Computed values

Task: estimate the r2SCAN result for TiNb5 [Cmmm].
Answer: plasma frequency 6.22 eV, rms Fermi velocity 4.02 ×10⁵ m/s, resistivity times mean free path 5.53 ×10⁻¹⁶ Ω m², lowest plasma frequency 5.39 eV, highest plasma frequency 6.70 eV and resistivity times mean free path along best axis 4.66 ×10⁻¹⁶ Ω m²